Computed values

calcite-type GaBO3 by r²SCAN (remark: doubtful) -> hole mass (harmonic mean over directions) 1.413 m_e
monoclinic CdZnW2O8 [P2], +4.5% shear deformation between [001] and [010] by PBEsol (remark: doubtful) -> hole mass (harmonic mean over directions) 1.107 m_e
orthorhombic KLaHf2O6 [Amm2] by SCAN -> hole mass (harmonic mean over directions) 1.372 m_e
CaMgOS [Pmmm] by PBE (remark: doubtful) -> hole mass (harmonic mean over directions) 0.904 m_e